Calculated properties

| Crystal | Symmetry | Theory | Result | lab value |
|---|---|---|---|---|
| Na2CaV4O12 | P4/nbm | DFT (r2SCAN) | EFG V_zz (Na) 0.90 ×10²¹ V/m²; electric field gradient asymmetry η at the sodium nucleus 0.38; modulus of the sodium nuclear quadrupole coupling e²Qq/h 2.28 MHz; highest nuclear quadrupole resonance frequency of sodium 1.16 MHz; EFG V_zz (Ca) 1.38 ×10²¹ V/m²; electric field gradient asymmetry η at the calcium nucleus 0.00 | - |
| HfCuIn | P63mc | DFT (r2SCAN) | plasma frequency ω_p 2.63 eV; Fermi-surface rms average of v_F 4.86 ×10⁵ m/s; ρλ 36.9 ×10⁻¹⁶ Ω m²; lowest free-carrier plasma energy 2.07 eV; maximum plasma frequency 2.86 eV; ρλ product along the best axis 31.5 ×10⁻¹⁶ Ω m² | - |
| Rh3BSb | P-1 | DFT (r2SCAN) | shortest B–B bond length 1.81 Å; minimum Rh–B interatomic distance 2.08 Å; minimum Rh–Sb interatomic distance 2.55 Å | - |
| BiSF | P63/mmc | r2SCAN + SOC | spin splitting ΔE_VB 0.00 meV; spin-splitting parameter α of the valence band 0.00 eV Å; SOC-induced conduction-band spin splitting 0.00 meV; k-linear conduction-band spin-splitting coefficient 0.00 eV Å | - |
| NaLiGa3 | Cmcm | DFT (r2SCAN) | volume per atom 18.3 Å^3/atom | - |
| perovskite cesium cadmium fluoride | - | DFT (r2SCAN) | incompressibility 65 GPa | bulk modulus = 63.31 GPa (cubic perovskite, 298 K, adiabatic, from single-crystal elastic constants, ultrasonic pulse) |
| Ru2WAl | P4/mmm | DFT (r2SCAN) | Ru 4d orbital occupancy per atom 7.4; normalized first moment of the occupied Ru 4d projected density of states about E_F -3.22 eV; W 5d orbital occupancy per atom 4.7; normalized first moment of the occupied W 5d projected density of states about E_F -3.50 eV; Al 3p orbital occupancy per atom 2.1; normalized first moment of the occupied Al 3p projected density of states about E_F -4.26 eV | - |
| VRuPd | Cmc21 | DFT (r2SCAN) | elastic stiffness constant C44 73.4 GPa; elastic stiffness constant C55 102 GPa; elastic stiffness constant C66 72.1 GPa | - |
| Li4MnIrO6 | C2 | r2SCAN+U shifted to the HSE06 gap | calculated E_onset − E_g 0.20 eV; threshold energy for direct absorption of 10 per micrometer 2.84 eV; absorption coefficient at 589 nm from direct transitions 4.7 per μm; ideal solar cell efficiency for a 0.5 μm thick absorber with direct absorption only 23.1 % | - |
| BaLaPd2Sn4 | Amm2 | DFT (r2SCAN) | Pd 4d orbital occupancy per atom 9.3; normalized first moment of the occupied Pd 4d projected density of states about E_F -3.36 eV; Sn 5s orbital occupancy per atom 1.4; normalized first moment of the occupied Sn 5s projected density of states about E_F -7.44 eV; Sn 5p orbital occupancy per atom 2.9; normalized first moment of the occupied Sn 5p projected density of states about E_F -2.55 eV | - |
| WPt9Al2 | P4/mmm | DFT (r2SCAN) | DOS at E_F 0.49 per eV per atom | - |
| PdPt2Sn4 | C2/m | DFT (r2SCAN) | reflectivity for light of wavelength 450 nm 54 %; reflectivity for light of wavelength 550 nm 61 %; reflectivity for light of wavelength 633 nm 62 %; reflectivity for light of wavelength 650 nm 62 % | - |